DFT results

| formula | space group | functional | remark | energy of formation [eV per atom] |
|---|---|---|---|---|
| Pt3S2Se4 | P3m1 | LDA | doubtful: it includes the strain energy of another functional's geometry | -0.38 |
| tetragonal Ta₂Pb | I4/mmm, tetragonal | HSE06 | - | 0.24 |
| Zn2Sn2AsBi2Sb | P1 | PBEsol | - | 0.02 |
| hexagonal CaRh₃InGe | P-6m2, hexagonal | PBEsol | - | -0.50 |
| In2Al2AsP3 | P-4m2 | TM | - | -0.30 |
| tetragonal Cd₃Pt₄In | I4/mmm, tetragonal | HSE06 | - | -0.52 |
| rhombohedral InGa₄N₂As₃ | R3m, rhombohedral | LDA | doubtful: it includes the strain energy of another functional's geometry | -0.19 |
| hexagonal MoSiC₂ | P6₃mc, hexagonal | AM05 | doubtful: it includes the strain energy of another functional's geometry | 0.30 |
| Sc2Te3 | P-3m1 | r²SCAN+D3(BJ) | - | -1.39 |
| Ba2H3Br | P-3m1 | LAK | - | -1.21 |
| rhombohedral Y₂Ga₂AlN₅ | R-3m, rhombohedral | PET-OMat-S (machine-learned potential) | - | -0.82 |
| tetragonal VNi₆In | P4/mmm, tetragonal | BEEF-vdW | - | -0.17 |
| monoclinic Ga₂SbB₂P₅ | Cm, monoclinic | r2SCAN | - | -0.13 |
| BaSrAuAs | F-43m | PBEsol | - | -0.93 |
| Y2VPO8 | I-4m2 | LDA | - | -3.38 |
| Al6As5N | P31m | r²SCAN+rVV10 | - | -0.68 |
| orthorhombic Zn₄SnS₃Se₂ | Imm2, orthorhombic | PBEsol | - | -0.47 |
| monoclinic SnGe₂As₃ | Cm, monoclinic | rVV10 | - | -0.03 |
| MgYZn2Hg | I-4m2 | SCAN | doubtful: it includes the strain energy of another functional's geometry | -0.42 |
| tetragonal ZrRu₂Zn | P4/mmm, tetragonal | HSE06 | - | -0.42 |
| HfTiIr2Au2Ga2 | P-4m2 | r²SCAN+SOC | doubtful: it includes the strain energy of another functional's geometry | -0.52 |
| orthorhombic Zr₂PtRuSi₂ | Pmn2₁, orthorhombic | PET-OMAD-S (machine-learned potential) | - | -1.11 |
| Y2PdGa | Amm2 | MACE-MPA-0 (machine-learned potential) | - | -0.77 |
| SrPt2ZnAl | I-4m2 | HSE06 | - | -0.90 |